AFQMC on cohesion (against r²SCAN) predicts that BeScON (space group Pca21) has a correction by AFQMC to the cohesive energy of -0.13 eV per atom.

r²SCAN+rVV10 predicts that trigonal As2 Bi1 Mg3 P1 (space group P3m1) has a volume of 22.4 Å³/atom.